Calculated properties

## ordered Hf₀.₅Zr₀.₅O₂ (space group P1̄, #2), zirconium-site erbium, alloy with an ordered atomic arrangement
DD-RSH-CAM results
remark: this charge state isn't settled
Er displacement from the ideal lattice site, charge state +3: 0.21 Å